crystal & symmetry & functional & Pt 5d electron count per atom (filled states) & occupied Pt 5d band centre relative to E$_{F}$ [eV] & Sn 5s electron count per atom (filled states) & occupied Sn 5s band centre relative to E$_{F}$ [eV] & Sn 5p electron count per atom (filled states) & occupied Sn 5p band centre relative to E$_{F}$ [eV] \\
\hline
rhombohedral Mg$_{2}$Pt$_{3}$Sn$_{2}$ & R3m & r2SCAN & 9.3 & -3.78 & 1.5 & -8.30 & 3.1 & -4.06 \\